BaGe2O5 (Cmce) / r2SCAN+rVV10 / average volume per atom 12.1 Å³/atom